Calculated properties

1. free pair of neutral rubidium and tin atoms, lowest electronic state found, relative to the separated-atom limit: scalar-relativistic r2SCAN (remark: not checked against measurements) energy relative to the separated atoms at R = 0.3 Å 10911.6 eV, energy relative to the separated atoms at R = 0.35 Å 7462.3 eV, energy relative to the separated atoms at R = 0.4 Å 5222.4 eV, energy relative to the separated atoms at R = 0.45 Å 3689.6 eV, energy relative to the separated atoms at R = 0.5 Å 2693.6 eV, energy relative to the separated atoms at R = 0.6 Å 1550.1 eV
2. substitutional Au on the Te site in freestanding 2H-MoTe₂ monolayer: dielectric-dependent range-separated hybrid r2SCAN ground-state charge for electron chemical potential at midgap 0.00 e, upper limit of the stable charge-state range 1 e, most negative thermodynamically stable charge -1 e
3. CHNH adsorbate on the Si termination of hexagonal MoSi2(10-11): rev-vdW-DF2 (remark: this method missed its lab check) formation energy referenced to gas-phase CH4, NH3 and H2 0.65 eV
4. the reaction CHCHCHCH(C)O* + O* → CHCCHCH(C)O* + OH* on Mo(111): optB88-vdW//rev-vdW-DF2 (remark: the same calculation in rev-vdW-DF2 missed its lab check) Ea relative to separately adsorbed reactants 1.77 eV